DFT results

| crystal | space group | system | method | remark | result |
|---|---|---|---|---|---|
| IrSi | Pnma | Ir vacancy | DFT-PBEsol | the same calculation in r2SCAN missed its lab check on diffusion in compounds; the perfect crystal would probably distort at 0 K; the crystal distorts easily, so it may depend on the cell; may not be converged with the cell's size | E_f,eff (300 °C, stoichiometric composition) 1.90 eV |
| adsorbed Nb atom on the Si termination of C40 NbSi2(10-10) | - | surface atoms repositioned to the most stable arrangement identified in the cell of the ideal termination | DFT-r2SCAN | not checked against measurements; its lowest form is Nb on Si's site plus Si adatom; uses lower magnetic states in which it wasn't relaxed | effective formation energy at 300 °C relative to the stoichiometric bulk crystal 1.51 eV |
| Al2Ca | Fd-3m | vacant calcium site | DFT-r2SCAN | this method missed its lab check on diffusion in compounds | E_f,eff (300 °C, stoichiometric composition) 1.46 eV |
| adsorbed Rh atom on Rh/Si-terminated RhSi(101) (MnP structure) | - | surface atoms repositioned to the most stable arrangement identified in the cell of the ideal termination | RPBE | not checked against measurements | effective formation energy at 300 °C relative to the stoichiometric bulk crystal 0.98 eV |
| the Al adatom on Al/Ni-terminated CsCl-type NiAl(110) | - | ideal cut | RPBE | not checked against measurements | effective formation energy at 300 °C relative to the stoichiometric bulk crystal 1.16 eV |
| Al2Ti | Cmmm | Al vacancy, with the a axis shorter than b | DFT-PBEsol | the same calculation in r2SCAN missed its lab check on diffusion in compounds | E_f,eff (300 °C, stoichiometric composition) 1.77 eV |
| Sc adatom on Al-terminated L12 Al3Sc(110) | - | bulk-truncated surface, most stable termination | DFT-r2SCAN | not checked against measurements; its lowest form is Sc on Al's site plus Al adatom; uses lower magnetic states in which it wasn't relaxed | effective formation energy at 300 °C relative to the stoichiometric bulk crystal 0.83 eV |
| Cu vacancy on Al/Cu-terminated D513 Cu2Al3(11-20) | - | non-reconstructed surface | DFT-PBEsol | not checked against measurements; this ideal face wouldn't be stable in equilibrium | effective formation energy at 300 °C relative to the stoichiometric bulk crystal 0.44 eV |